First-principles data

TASK gives a Si dangling bond (backed by three Si, a model of the Pb1 centre) with B in place of the Si near the interface of SiO2 on Si(001) (0.7 Å into the Si from interface 2) (remark: one site in one model; the same calculation in HSE06 missed its lab check) an E(0/-1) − EV, with EV of Si of 0.71 eV.